the (10-11) zinc metagermanate ilmenite surface (film thickness 12.4 Å) was studied in DFT-r2SCAN, where its surface energy σ equals 1.54 J m-2. Within DFT (LDA), Ta at the Zr position in barium zirconate in I4/mcm (substitution level 1/8) (remark: doubtful) is found to have a total spin magnetic moment of the cell of 0.000 Bohr magnetons and a largest local spin magnetic moment μ_spin of 0.000 Bohr magnetons. Within vdW-DF2, the (110) V2CrMn surface in Fm-3m (film thickness 4.0 Å) is found to have a D(E) averaged from about 0.2 eV below to about 0.2 eV above EF of 1.450 states/eV per atom. Li3AlCu12 in Im-3m was studied in DFT-PBEsol, where its D(E) averaged from about 0.4 eV below to about 0.4 eV above EF equals 0.314 states/eV per atom and its ΔH_mix relative to LiCu3 (Pm-3m) and AlCu3 (Pm-3m) equals -8.679 meV per atom. A neutral O interstitial in FrYO2 in P6_3/mmc (supercell size: 32 atoms) was studied in DFT-PBEsol, where its total spin magnetic moment of the cell equals 2 Bohr magnetons and its largest local spin magnetic moment μ_spin equals 0.896 Bohr magnetons. Within HSE12s, wurtz-stannite Cu2HgSiS4 is found to have a calculated largest Eg near the Fermi energy of 1.936 eV and a calculated energy gap between occupied and unoccupied states of 1.936 eV. Ta6Cr5Mn in Immm was studied in r2SCAN+rVV10, where its D(E) averaged from about 0.4 eV below to about 0.4 eV above EF equals 0.928 states/eV per atom. Within DFT-HSE06, Sc3Ag2RhGe3 in Amm2 is found to have a mean atomic volume of 17.8 Å³/atom.